DFT results

We ran r2SCAN meta-GGA on the BaGdCo$_{2}$O$_{5}$ (0 0 1) surface (P4/mmm) (BaO termination above Co) and found that its work function is 2.0 eV.
When Sr vacancy in Sr3B2S6 (C2/c) (site 4e at 0 0.02 0.25) is calculated with r²SCAN with HSE06 band edges, the ZPL position for electron capture by a center of charge -1 is 2.09 eV, the Franck-Condon shift d$_{FC}$ for capture of an electron by a center of charge -1 is 0.75 eV, the mean phonon energy ħω for electron capture at q = -1 is 41 meV, the lower bound to the Huang-Rhys S factor for electron capture at a centre in charge state -1 is 18.5, the classical CC-diagram barrier to nonradiative electron trapping by a defect of charge -1 is 0.59 eV and the photoluminescence peak energy for radiative recombination of a conduction-band electron with the defect in charge state -1 is 1.34 eV.
When F at the O position in α-quartz silicon dioxide (P3$_{2}$21) is calculated with r2SCAN meta-GGA, the trap level E$_{t}$ − E$_{v}$ (+/−) is 4.31 eV.
When Ag migration by the vacancy mechanism in Ag3PS4 (P-43n) (charge: 1, path: the easiest that leads in all three directions) is calculated with r²SCAN on a learned potential's paths, the energy barrier for 3D migration is 0.25 eV.
We ran HSE06 hybrid DFT on the VIrGe (3 1 1) surface (F$\bar{4}$3m) (half a plane of Ir termination above Ge, from the bulk band edges) and found that its electron affinity is 3.8 eV.
When the (101) surface of ScZr6In (P4/mmm) (ending in half a plane of Zr over ScZr) is calculated with r2SCAN meta-GGA, the work function is 3.2 eV.
We ran r2SCAN meta-GGA on the Ga-vacancy pair (Ga$_{Cd}$–Vac$_{Te}$) in zinc-blende cadmium telluride and found that its metastable trap level E$_{t}$ − E$_{v}$ (3+/2+) is 0.26 eV, its metastable trap level E$_{t}$ − E$_{v}$ (2+/+) is 0.12 eV and its metastable trap level E$_{t}$ − E$_{v}$ (0/−) is 0.75 eV.
When FeAs2O (Pmc21) is calculated with r²SCAN+rVV10, the layer thickness between outermost atomic planes is 5.08 angstrom, the interlayer spacing in the crystal is 7.40 angstrom and the d$_{min}$ (interlayer, atom to atom) is 3.39 angstrom.